Simulation summary

Q: What does DD-PBE0 on r2SCAN geometries give for interstitial Ni in amorphous Zr2Al2O7 (midgap Fermi level) (remark: not checked against measurements; a learned potential made the glass)?
A: The ground-state charge state is 2 e.